First-principles data

Task: estimate the HSE06-D3(BJ) on r2SCAN+rVV10 geometries result for parallel-stacked bilayer MoS2 in AbA AbA registry (out-of-plane pressure of 2 GPa, stacking labeled bottom to top, anions in uppercase) (remark: not checked against measurements; sensitive to the layer spacing, which this method didn't relax).
Answer: ΔH relative to AbA BcB 182.42 meV per unit cell

Task: estimate the HSE06-D3(BJ) on r2SCAN+rVV10 geometries result for a parallel bilayer of WSe2 in AbA AbA stacking (under a vertical pressure of 0.5 GPa, sites lettered from the bottom, anions in capitals) (remark: not checked against measurements; sensitive to the layer spacing, which this method didn't relax).
Answer: ΔH relative to AbA BcB 156.30 meV per unit cell

Task: estimate the rev-vdW-DF2 result for a parallel bilayer of H-MoTe2 midway between AbA BcB and AbA CaC stacking (out-of-plane pressure of 8 GPa, stacking labeled bottom to top, anions in uppercase) (remark: not checked against measurements; sensitive to the choice of valence shells).
Answer: ΔH relative to AbA BcB 94.49 meV per unit cell and van der Waals gap (distance between facing atomic planes) 2.977 Å